DFT results

Compound & Symmetry & Functional & Result \\
\hline
Ca$_{10}$CoCr$_9$O$_{38}$(O$_2$) & C2 & r2SCAN+U & E$_f$ -2.33 eV/atom \\
La$_4$NiRu$_2$Si & Pm & r2SCAN+rVV10 & modulus of elasticity in shear 18 GPa; E 48 GPa \\